According to r2SCAN, an In atom (with a share of the trapped electrons; neighbours O at 2.06, 2.18 and 2.19 Å; nearest metal Zn at 2.63 Å; 1.86 Å from the defect) at an O vacancy (charge 0; the missing O was bonded to 1 In and 3 Zn; nearest metals Zn at 1.8 Å, In at 1.9 Å, Zn at 2.3 Å and Zn at 2.7 Å) in underdense amorphous InGaZnO$_4$ of density 5.24 g/cm³ (remark: such values missed their lab check, which had only other elements; a learned potential made the glass) has a ¹¹⁵In C_Q of -364 MHz and a quadrupolar asymmetry parameter η$_Q$ of 0.75.